First-principles data

compound & system & method & remark & isotropic ²⁹Si hyperfine parameter A$_{iso}$ [MHz] & b(²⁹Si) (A∥ = a + 2b) [MHz] \\
\hline
4H-silicon carbide & defect pair of sulfur incorporated on the carbon sublattice and a carbon vacancy, 4H polytype, charge +1, spin 1/2, on the hexagonal site of C and the quasi-cubic site of C, about Cs symmetry, nucleus: Si with 2 C at 2.01 Å, 1 Si at 2.33 Å and 1 S at 2.44 Å, 2.66 Å from the atom with the most spin & PBEsol on HSE06 geometries & the isotropic part lacks core polarization & 23.8 & -6.72 \\